Calculated properties

HgPNI2 in Amm2, under an applied pressure of 4 GPa
functional: HSE06@PBE
theoretical smallest valence-to-conduction band gap at the same k-point: 1.529 eV